The etch step (*Ge)GeH3 + *Ge-H → *Ge + *Ge + GeH4(g) (GeH4 leaving, with a neighbour's H; once the site has reacted with 2 H2) on Si0.5Ge0.5(100)-(2×1), with one H on each dimer atom (1.22 nm² cell) was studied in transition-state theory on HSE06-D3(BJ)//r2SCAN+rVV10 (remark: r2SCAN+rVV10 missed its lab check on barriers; one random arrangement of the alloy), where its log (base 10) of the elementary rate constant for barrier crossing, in 1/s, at a temperature of 25 °C equals -14.7, its log (base 10) of the elementary rate constant for barrier crossing, in 1/s, at a temperature of 250 °C equals -2.5 and its log (base 10) of the elementary rate constant for barrier crossing, in 1/s, at a temperature of 600 °C equals 4.1.
Within transition-state theory on r2SCAN+rVV10, the reaction O-SiH2(NEt2)* + NH2 → O-SiH2(NEtCHMe)* + NH3 (hydrogen abstraction by a radical; following O-H* + SiH2(NEt2)2 → O-SiH2(NEt2)* + HNEt2; the grafted Si is bonded to one O of the surface) on OH-terminated α-cristobalite SiO2(101) with 4.9 OH nm⁻² as single silanols (1.63 nm² cell) (remark: not checked against measurements; depends by tenths of an eV on whether the radical is hydrogen-bonded; depends on whether the radical takes a hydrogen bond) is found to have a log10 k for the surface reaction of the adsorbed reactant (k in s⁻¹, 100 °C) of 10.4 and a log10 k for the surface reaction of the adsorbed reactant (k in s⁻¹, 200 °C) of 11.0.
The reaction NH3(g) → NH2* + H* (dissociative adsorption; NH2 goes to the Ga atom and H to the N atom) at two top atoms that face each other across a trough (bare Ga and bare N) on clean GaN(10-10) (1.32 nm² cell) was studied in transition-state theory on r2SCAN+rVV10 (remark: this method missed its lab check on barriers), where its log10 k (s⁻¹) for barrier crossing from the adsorbed state, 700 °C equals 12.4.
The reaction O-H* + HfCp(NMe2)3 → O-Hf(C5H5)(NMe2)2* + HNMe2 (first ligand exchange) on amorphous InGaZnO4 with a surface OH density of 6.9 nm⁻² (1.16 nm² cell) was studied in transition-state theory on rev-vdW-DF2//r2SCAN+rVV10 (remark: r2SCAN+rVV10 missed its lab check on barriers; a barrierless path may exist; a higher saddle may lie on the way; one patch of a glass that a learned potential made), where its log10 k for the surface reaction of the adsorbed reactant (k in s⁻¹, 100 °C) equals -3.8, its log10 k for the surface reaction of the adsorbed reactant (k in s⁻¹, 200 °C) equals -0.6, its log10 k for the surface reaction of the adsorbed reactant (k in s⁻¹, 300 °C) equals 1.4 and its log10 k for the surface reaction of the adsorbed reactant (k in s⁻¹, 400 °C) equals 2.8.
The reaction B(CH3)3(g) → B(CH3)2* + CH3* (dissociative adsorption) at the two atoms of one dimer (bare Si and bare Si) on silicon (001)-2x1 passivated with chlorine except at the sites involved (2.36 nm² cell) was studied in transition-state theory on HSE06-D3(BJ)//r2SCAN+rVV10 (remark: r2SCAN+rVV10 missed its lab check on barriers), where its log10 k for the surface reaction of the adsorbed reactant (k in s⁻¹, 800 °C) equals 10.1 and its log10 k for the surface reaction of the adsorbed reactant (k in s⁻¹, 1000 °C) equals 10.2.
The etch step Br2(g) → Br (on 1 O) + Br (on 2 In) (Br2 breaking its Br-Br bond) on In2O3(111) (bixbyite, Ia-3, clean surface) (1.78 nm² cell) was studied in transition-state theory on rev-vdW-DF2//r2SCAN+rVV10 (remark: not checked against measurements; a barrierless path may exist; a lower path may exist), where its log₁₀ of the surface reaction rate constant k (s⁻¹) from the adsorbed state at 25 °C equals 8.9, its log₁₀ of the surface reaction rate constant k (s⁻¹) from the adsorbed state at 250 °C equals 10.4 and its log₁₀ of the surface reaction rate constant k (s⁻¹) from the adsorbed state at 600 °C equals 11.2.
The reaction In(CH3)2* → InCH3* + CH3* (decomposition of an adsorbed fragment; the group's CH3 moves to a surface In atom that is three or more bonds from its site, and its In atom bonds to a surface In atom that is bonded to its site) at two bonded surface atoms (In-CH3 and As-In(CH3)2) on otherwise clean InAs(110) (1.57 nm² cell) was studied in transition-state theory on ωB97M-V//r2SCAN+rVV10 (remark: r2SCAN+rVV10 missed its lab check on barriers), where its log10 of k in 1/s for the activated step at a temperature of 400 °C equals 6.5, its log10 of k in 1/s for the activated step at a temperature of 550 °C equals 7.5 and its log10 of k in 1/s for the activated step at a temperature of 700 °C equals 8.2.
The reaction NH2* → NH* + H* (decomposition of an adsorbed fragment; the group's H moves to a surface Ge atom that is two bonds from its site, and its N atom bonds to a surface Ge atom that is bonded to its site) at neighbouring atoms of two dimers in one row (Ge-NH2 and Ge-H) on (001)-(2×1) surface of Ge, clean away from the reaction site (2.56 nm² cell) was studied in transition-state theory on RPBE//r2SCAN+rVV10 (remark: r2SCAN+rVV10 missed its lab check on barriers; a spin crossing wasn't calculated; a state with two lone dangling bonds may have a lower, spin-polarized form; may be too high, as neighbouring dimers tilt alike at a saddle), where its log10 of k in 1/s for the activated step at a temperature of 300 °C equals -4.6, its log10 of k in 1/s for the activated step at a temperature of 400 °C equals -2.1 and its log10 of k in 1/s for the activated step at a temperature of 500 °C equals -0.2.
The reaction O-H* + ZnEt2 → O-ZnEt* + C2H6 (first ligand exchange) on amorphous HfO2 with 6.7 OH/nm² (1.19 nm² cell) was studied in transition-state theory on ωB97M-V//r2SCAN+rVV10 (remark: r2SCAN+rVV10 missed its lab check on barriers; one patch of a glass that a learned potential made), where its log10 k (s⁻¹) for barrier crossing from the adsorbed state, 400 °C equals 7.1.
The reaction O-H* + SiI4 → O-SiI3* + HI (first ligand exchange) on hydroxylated Al2O3(0001) of the α phase, with 15.3 bridging OH groups per nm² (1.37 nm² cell) was studied in transition-state theory on r2SCAN+rVV10 (remark: this method missed its lab check on barriers), where its log10 k for the surface reaction of the adsorbed reactant (k in s⁻¹, 300 °C) equals 1.3 and its log10 k for the surface reaction of the adsorbed reactant (k in s⁻¹, 400 °C) equals 3.0.
Within transition-state theory on HSE06-D3(BJ)//r2SCAN+rVV10, the ligand transfer O* + MoF6 → O-MoF5* + F*, which hands F to a top Ti atom (originally bonded to 5 O) on clean (110) facet of rutile-structured TiO2 (1.15 nm² cell) (remark: not checked against measurements; a barrierless path may exist; its electronic state is in doubt; sensitive to the slab's thickness) is found to have a log10 k (k in s⁻¹) at 150 °C, starting from the adsorbed state of 7.1, a log10 k (k in s⁻¹) at 250 °C, starting from the adsorbed state of 8.0 and a log10 k (k in s⁻¹) at 350 °C, starting from the adsorbed state of 8.6.
Within transition-state theory on r2SCAN+rVV10, the ligand transfer F* + AlH(CH3)2 → H* + AlF(CH3)2, which hands H to a top La atom (originally bonded to 9 F) on LaF3(0001) surface (1.33 nm² cell) (remark: this method missed its lab check on barriers; a higher saddle may lie on the way; a lower path may exist; other bonds change too; the barrier may be largely the molecule's release from another site; the products lie above the transition state; the saddle may be that of another motion) is found to have a log10 k (k in s⁻¹) at 150 °C, starting from the adsorbed state of 0.6, a log10 k (k in s⁻¹) at 250 °C, starting from the adsorbed state of 2.7 and a log10 k (k in s⁻¹) at 350 °C, starting from the adsorbed state of 4.0.